DFT results

With r2SCAN+rVV10 with HSE06 band edges, we obtain for tetragonal LuVO4(100) with a cubic Pd(110) overlayer (remark: this method failed a lab check: a barrier's change between two metals on one substrate) an n-type Schottky barrier of 0.606 eV and a p-type Schottky barrier of 3.82 eV.

With r2SCAN+rVV10 with HSE06 band edges, we obtain for cubic LiF(100) with a hexagonal Mg(0001) overlayer (remark: this method failed a lab check: a barrier's change between two metals on one substrate) an n-type Schottky barrier of 5.73 eV and a p-type Schottky barrier of 6.12 eV.